DFT results

transition-state theory on r2SCAN+rVV10 with PBEsol's prefactor run on isolated Mo adatom on Ru(0001) whose top layer contains Mg at a fraction of 1/4 (remark: not checked against measurements; the slab's magnetism may be an artefact; the added element's arrangement is assumed; the prefactor is assumed, and may be tenfold off) finished: kex per path, adatom ↔ surface atom (T = 25 °C) = 1.4e-32 s⁻¹, kex per path, adatom ↔ surface atom (T = 100 °C) = 1.2e-23 s⁻¹, kex per path, adatom ↔ surface atom (T = 250 °C) = 1.9e-13 s⁻¹, kex per path, adatom ↔ surface atom (T = 400 °C) = 8.3e-08 s⁻¹
r2SCAN+rVV10 run on fluorinated β-phase Ga2O3(010) with 11.6 F per square nanometre, ligand transfer F* + NbCl5 → Cl* + NbFCl4, which hands Cl to a top Ga atom (originally bonded to 3 F and 2 O), lateral cell area of 1.37 nm² (remark: the surface is metastable, as it has a lower form) finished: atomic charge of the reacting F atom at the transition state from Bader analysis = -0.71 e, atomic charge of the reacting Nb atom at the transition state from Bader analysis = 2.54 e, atomic charge of the reacting Cl atom at the transition state from Bader analysis = -0.59 e
ωB97M-V//r2SCAN+rVV10 with a CCSD(T) cluster correction run on β-Si3N4(0001) surface with 6.0 NH2/nm² and 6.0 NH/nm², reaction N-H* + N-Si(SiCl3)Cl2* → (N)2Si(SiCl3)Cl* + HCl (later ligand exchange; following N-H* + Si2Cl6 → N-Si(SiCl3)Cl2* + HCl; the grafted Si is bonded to one NH of the surface; SiCl3 = trichlorosilyl), 1.50 nm² slab cell (remark: not checked against measurements; may be largely strain; other bonds change too) finished: reaction energy with products at infinite separation = 1.75 eV, ΔE_rxn (adsorbed products, before desorption) = 0.78 eV, ΔE_des of the gaseous product = 0.97 eV
HSE06 on r2SCAN geometries run on amorphous ternary oxide containing indium and gallium in a mole ratio of 1 to 5, O atom (bonded to 3 Ga; 3.85 Å from the defect) (the higher in coupling of 2 such) at interstitial H (charge +1; as a hydroxyl; nearest metals Ga at 2.4 Å, Ga at 2.6 Å, In at 2.7 Å, Ga at 2.9 Å and Ga at 3.6 Å) (remark: such values missed their lab check; a learned potential made the glass) finished: ¹⁷O quadrupole coupling constant (C_Q) = 6.42 MHz
ωB97M-V//r2SCAN+rVV10 run on stepped (000-1) surface of 4H-SiC (bilayer step height), all other surface sites capped by H, reaction N2(g) → N2* (addition to dangling bonds; one N atom bonds to each site) at an atom of a step's edge and a top atom bonded to it (bare Si and bare C), 2.62 nm² slab cell (remark: r2SCAN+rVV10 missed its lab check on barriers) finished: barrier height referenced to the adsorbed state = 1.53 eV, ETS relative to separated reactants = 1.32 eV, reverse barrier height Eb,rev = 0.23 eV, ΔE‡_overall, largest rise from any state to a subsequent one = 1.53 eV
scalar-relativistic r2SCAN run on In–Pt pair (neutral atoms, isolated), lowest-energy state found, ratio of the interatomic potential to the unscreened nuclear repulsion (remark: not checked against measurements; lacks spin-orbit coupling, which matters here) finished: screening function Φ(R = 1.1 Å) = 0.00390, screening function Φ(R = 1.2 Å) = 0.00274, screening function Φ(R = 1.3 Å) = 0.00192, screening function Φ(R = 1.4 Å) = 0.00131, screening function Φ(R = 1.5 Å) = 0.000871, screening function Φ(R = 1.6 Å) = 0.000554
HSE06 hybrid DFT run on α-quartz SiO2 (space group P3221), B on Si's site next to Sn on Si's site, charge 0, spin 1/2, about C1 symmetry, nucleus: B with 4 O at 1.40 to 1.50 Å, part of the defect, 1.5 Å from the atom with the most spin (remark: in a test radical the isotropic part was over 25% off the all-electron value) finished: ¹¹B isotropic HFCC = -19.2 MHz, axial part b of the boron-11 hyperfine tensor (where A∥ = a + 2b) = -2.58 MHz
r2SCAN on r2SCAN+rVV10 geometries run on hydrogenated amorphous SiCN with 39 atomic percent hydrogen (simulated as Si36N22C28H54), reaction Si-CH3 + H2O → Si-OH + CH4 of one molecule with one Si-CH3 bond, site selected as typical, Si–C distance 1.87 Å, first shell of 2 N and 2 C for the attacked Si, 3 H and 1 Si for the leaving C, Si–C–neighbor angles 110°, 111°, 113° (remark: not checked against measurements; the glass is a bond-switching model) finished: energy of the pre-reaction complex relative to the gas-phase molecule and the bare glass = -0.48 eV
DFT-LDA run on Zn-substituted m-phase Hf0.5Zr0.5O2 (P21/c) with a Zn cation fraction of 3.12% and a compensating O-vacancy fraction of 1.56%, 0 GPa, Zr16Hf15ZnO63 quasirandom supercell, single configuration (remark: not checked against measurements) finished: ΔE vs. Pca2_1 = -42.3 meV per formula unit
LAK on r2SCAN geometries run on diamond-structure Ge (Fd-3m) in which Te replaces 0.463% of the atoms (N_Te = 2.0×10²⁰ cm⁻³), periodic dopants in the neutral charge state, undoped r2SCAN lattice vectors, spin-orbit effects omitted, bottom of the conduction band taken at L (remark: not checked against measurements; its carriers are neither clearly free nor bound) finished: calculated bandgap shift upon doping, measured between the host-like band edges = -0.030 eV
DFT (PBEsol) run on lanthanum and tungsten co-doped tetragonal-phase HfO2 (P42/nmc), at 12.5% and 6.25% of cation sites, respectively, 0 GPa, Hf26La4W2O64 quasirandom supercell, single configuration (remark: not checked against measurements; the tetragonal cell is distorted, and is tetragonal only on average) finished: mean electronic dielectric constant = 5.18
rev-vdW-DF2 run on cyclo[CH2CH2CHCHCH](ads) on Al3Ta(110), Al-terminated (remark: this method missed its lab check) finished: ΔE_form (ref. CH4(g) and H2(g)) = 4.34 eV
CCSD(T)//PBE0-D3(BJ) run on gas-phase reaction Pt(CH2CHCH2)2 → Pt(CH2CHCH2) + CH2CHCH2 (remark: not checked against measurements; the program warned about an electronic state) finished: reaction enthalpy ΔrH at T = 298 K = 399.4 kJ mol⁻¹
r2SCAN meta-GGA run on cation-deficient wurtzite ZnO with 2.08% of cation sites vacant to compensate Sc on 4.17% of cation sites, 0 GPa, Zn45Sc2O48 quasirandom supercell, single configuration (remark: not checked against measurements; functionals disagree widely) finished: thickness-extensional coupling factor squared, k_t² = 25.2 %
PBEsol on r2SCAN geometries run on Ti5Si3 (space group P63/mcm), Cu migration by the vacancy mechanism, on Ti's site, paired with a vacancy of Ti (remark: not checked against measurements) finished: solute–vacancy binding enthalpy at 0 K (positive when the pair is bound) = 0.11 eV
LAK on r2SCAN geometries run on underdense amorphous InGaZnO4 of density 5.53 g/cm³, O atom (bonded to 1 In, 2 Ga and 1 Zn at 1.87 to 2.59 Å), defect-free quenched configuration #8 (remark: such values missed their lab check; a learned potential made the glass) finished: ¹⁷O quadrupole coupling constant (C_Q) = 3.81 MHz
rev-vdW-DF2//r2SCAN+rVV10 run on otherwise H-covered silicon(001)-2×1, strained by −3.0% in-plane, reaction Cl* + H* → HCl(g) (recombinative desorption) at neighbouring atoms of two dimers in one row (Si-Cl and Si-H), 2.22 nm² slab cell (remark: not checked against measurements; a state with two lone dangling bonds may have a lower, spin-polarized form) finished: reaction energy with products at infinite separation = 3.14 eV, ΔE_rxn (adsorbed products, before desorption) = 2.79 eV, ΔE_des of the gaseous product = 0.35 eV
rev-vdW-DF2 run on reaction Mo((CH3)3CN)* + O* → Mo(CH3C(CH2)(CH3)N)* + OH* on Mo(111) (remark: this method puts whole depositions too far uphill) finished: surface reaction energy ΔE, each adsorbate in its own cell = 0.53 eV
r2SCAN+rVV10//rev-vdW-DF2 run on solid W(C3H5N)(MeCN)Cl4 (C3H5N has SMILES C=CC[N-2]), molecular crystal, space group P21, 2 formula units per primitive cell, an ordered model of a disordered crystal (remark: the same calculation in rev-vdW-DF2 missed its lab check on differences between like compounds; melting and decomposition are ignored; a free molecule has an imaginary mode) finished: log10 of the vapor pressure in Pa at 25 °C = -6.6, log10 of the vapor pressure in Pa at 125 °C = -0.4, log10 of the vapor pressure in Pa at 175 °C = 1.6, log10 of the vapor pressure in Pa at 225 °C = 3.2, T_subl at p_sat = 1 Torr = 464 K
scalar-relativistic Hartree-Fock run on O–Ne pair (neutral atoms, isolated), energies in the center-of-mass system, collision at zero impact parameter, lowest state found (remark: not checked against measurements) finished: closest-approach distance at 1000 eV = 0.2804 Å, closest-approach distance at 3000 eV = 0.1554 Å
r2SCAN meta-GGA run on amorphous In-Ga-Zn oxide (In:Ga:Zn = 2:1:3), In atom (bonded to 6 O at 2.05 to 2.38 Å), defect-free, quenched sample 1 (remark: such values missed their lab check, which had only other elements; a learned potential made the glass; the sign means little, as η is near 1) finished: ¹¹⁵In quadrupolar coupling constant C_Q = -304 MHz, ηQ = 0.94
HSE06 hybrid DFT run on hafnium zirconate (space group Pc, No. 7), Ga_Hf defect, polar orthorhombic phase, Hf and Zr in alternate (001) planes, charge -2, spin 1/2, about C1 symmetry, nucleus: Hf with 7 O at 2.01 to 2.28 Å, 3.57 Å from the atom with the most spin (remark: this charge is never the stable one; the isotropic part lacks core polarization) finished: smallest-magnitude principal value of the ¹⁷⁷Hf hyperfine tensor = 1.24 MHz, ¹⁷⁷Hf A-tensor eigenvalue of intermediate magnitude = 2.09 MHz, ¹⁷⁷Hf A-tensor eigenvalue of largest magnitude = 3.72 MHz
RPBE//rev-vdW-DF2 run on Ir(C2H4)Cp adsorbed on Ir(111) (remark: the same calculation in rev-vdW-DF2 missed its lab check) finished: formation energy referenced to solid Ir and gas-phase CH4 and H2 = 8.68 eV
a mean-field microkinetic model on optB88-vdW//rev-vdW-DF2 (worse than guessing on published processes) run on Nb(N(CH3)2)5/SiH3CH3 thermal ALD of NbSi2 on Si-terminated NbSi2(10-12), doses: 10 Pa for 2 s then 100 Pa for 10 s, with 5 s purges (remark: this model missed its lab check; growth from the precursor alone may be false; the model has no sink for the precursor's carbon, so any that stays limits growth; saturation is unsure, as dense layers rebuild the surface; no growth of NbSi2, with solid C favoured; that may be false, as this functional puts deposition too far uphill; the precursor alone deposits more if its residues can form a compound) finished: net GPC (Nb, 400 °C) = 0.00 atoms/nm², net GPC (Si, 400 °C) = 0.00 atoms/nm²
scalar-relativistic PBE0 run on Ge–Pt pair (neutral atoms, isolated), lowest state found, referenced to the free atoms (remark: not checked against measurements) finished: interatomic potential at 0.8 Å = 508.7 eV, interatomic potential at 0.9 Å = 311.5 eV
HISS run on an O vacancy with 2 N in place of 2 O beside it near the interface of amorphous HfO2 on amorphous In2O3, 2.4 Å into the amorphous In2O3 from interface 1 (remark: one site in one model; a metastable level in HSE06; includes a wider rearrangement of the stack; the same calculation in HSE06 missed its lab check) finished: thermodynamic charge-state transition energy (+1/0) measured from the valence band top of amorphous In2O3 = 1.92 eV
r2SCAN+rVV10 run on aluminium antimonide (space group F-43m, No. 216), Mn_Al defect finished: number of unpaired electrons per defect of charge 0 = 4, number of unpaired electrons per defect of charge -1 = 5, local magnetic moment on the Mn atom in charge state 0, within its PAW sphere = 4.15 μB, local magnetic moment on the Mn atom in charge state -1, within its PAW sphere = 4.26 μB
scalar-relativistic r2SCAN run on an isolated pair of neutral Ni and Cu atoms, lowest electronic state found, spin-unrestricted finished: ⟨S²⟩ value at R = 1.2 Å = 0.76, ⟨S²⟩ value at R = 1.3 Å = 0.76, ⟨S²⟩ value at R = 1.4 Å = 0.76, ⟨S²⟩ value at R = 1.5 Å = 0.75, ⟨S²⟩ value at R = 1.6 Å = 0.76, ⟨S²⟩ value at R = 1.8 Å = 0.76
HISS run on interstitial oxygen near the interface between amorphous HfO2 and the underlying amorphous InGaZnO4, on the a-InGaZnO4 side, 1.4 Å from interface 1, bonds: 1 O at charge +2, 1 Ga and 3 Zn at charge -2 (remark: one site in one model; shallow levels aren't counted; includes a wider rearrangement of the stack; the defect moves or rebonds away from this site) finished: stable charge state q at EF = EV (amorphous InGaZnO4) = 2 e, q at EF = E_CBM of amorphous InGaZnO4 = -2 e
LAK on r2SCAN geometries run on non-crystalline In–Ga–Zn oxide with [In]:[Ga]:[Zn] = 1:3:2, Ga atom (bonded to 4 O; 3.27 Å from the defect) at an O vacancy (charge +2; the missing O was bonded to 1 In, 1 Ga and 2 Zn; nearest metals In at 2.4 Å, Zn at 2.5 Å, Zn at 2.8 Å, Ga at 3.0 Å and Ga at 3.3 Å) (remark: such values missed their lab check; a learned potential made the glass) finished: quadrupole interaction constant C_Q of the ⁷¹Ga nucleus = 13.8 MHz
HSE06 on r2SCAN geometries run on Si-doped InP (F-43m, 7.3×10²⁰ cm⁻³, 3.7% of In sites substituted), non-SOC calculation, ordered array of charge-neutral dopants, undoped r2SCAN+rVV10 cell parameters (remark: this method missed its lab check; the sampled k-points may miss some valleys) finished: blue shift of the absorption edge of the undoped host at the same electron concentration in jellium = 1.085 eV, optical effective mass of the undoped host with the same number of electrons added in a jellium background = 0.271 m_0, unscreened Drude plasma energy with the dopants replaced by jellium at the same free-electron density = 1.92 eV
transition-state theory on r2SCAN+rVV10 run on porous OSG (SiCOH) with CH3/Si = 2/3 (Si27C18O45H54 cell), one Xe atom (remark: not checked against measurements; the glass is a bond-switching model; uncertain by an order of magnitude or more; a real film may be far more permeable; in some cells the gas only turns or shifts at the saddle, or one of the path's saddles is unconfirmed, so the barrier may be too low, or the top is approximate, as no saddle converged) finished: common logarithm of the infinite-dilution permeability in mol m⁻¹ s⁻¹ Pa⁻¹ at T = 25 °C (median of 5 supercells) = -12.7, common logarithm of the infinite-dilution permeability in mol m⁻¹ s⁻¹ Pa⁻¹ at T = 200 °C (median of 5 supercells) = -13.0, common logarithm of the infinite-dilution permeability in mol m⁻¹ s⁻¹ Pa⁻¹ at T = 400 °C (median of 5 supercells) = -13.2